Mo(110) with 5.4 Cl per nm² on its terrace, etch step *MoO2 + *Cl → MoO2Cl(g) (the Mo is an adatom, and takes Cl from the terrace), 1.12 nm² cell by rev-vdW-DF2//r2SCAN+rVV10 (remark: not checked against measurements; the initial surface has a lower form; the open-shell product is less sure) → ΔE$_{rxn}$ (to separated products) 4.69 eV
dissociation of SiH$_{3}$N(C(CH$_{3}$)(NCH$_{3}$))(CH$_{3}$)* into Me-amd* and SiH$_{3}$* on Ru(10$\bar{1}$5), Me-amd: N,N'-dimethylacetamidinate by r2SCAN+rVV10//rev-vdW-DF2 (remark: not checked against measurements) → ΔE of reaction with adsorbates at infinite separation -0.14 eV